Simulation summary

r²SCAN+rVV10 run on Bi₆O₄S₅ (I4/mmm) finished: total magnetic moment per atom = 0.0 μB per atom
r²SCAN+rVV10 run on BiYLaO₂ (C2/m) finished: total magnetic moment per atom = 0.0 μB per atom